Simulation summary

crystal  symmetry  system  functional  remark  result
Mo6W  #139  -  PET-OMat-S (machine-learned potential)  -  G_Hill 116.2 GPa; Young's modulus E in the Hill approximation 302.5 GPa; elastic stiffness constant C11 445.6 GPa; elastic stiffness constant C12 157.8 GPa; elastic stiffness constant C13 157.5 GPa; elastic stiffness constant C33 446.7 GPa
NbNi2Fe  P4/mmm  -  MS1  -  DOS within ~0.2 eV of E_F 0.864 states/eV per atom; Fermi-surface average of v_F 2.767 10⁵ m/s; spin polarization P close to the Fermi level -52.59 %; maximum spin magnetic moment on a single atom 2.365 Bohr magnetons
Ti3Pt3GeSi2  Imm2  -  RPA@r²SCAN  -  heat of formation -0.90 eV atom⁻¹
Hg4SnSe2Te3  #160  -  LDA  doubtful  DOS within ~0.2 eV of E_F 0.254 states/eV per atom
Sn2ZrHfAs2  #99  -  PET-OMAD-S (machine-learned potential)  -  elastic stiffness constant C11 102.0 GPa; elastic stiffness constant C12 173.0 GPa; elastic stiffness constant C13 67.90 GPa; elastic stiffness constant C33 163.7 GPa; elastic stiffness constant C44 41.29 GPa
Sr2PtCu  P63/mmc  +3% biaxial strain in the (0001) plane  PBEsol  -  V/N 32.3 Å³/atom
Ni2La2O5  #15  pressure: 6 GPa  r2SCAN  -  total magnetic moment per atom 0.22 Bohr magnetons per atom
Fe7Pd9  I4/mmm  +1% biaxial strain in the (110) plane, other dimensions held  PBEsol  not the ground state  DOS within ~0.4 eV of E_F 1.534 states/eV per atom; spin polarization P close to the Fermi level -12.96 %; maximum spin magnetic moment on a single atom 3.007 Bohr magnetons; strain-induced change in total energy 3.703 meV per atom; average in-plane stress (σ_xx + σ_yy)/2 (tensile > 0) 4.128 GPa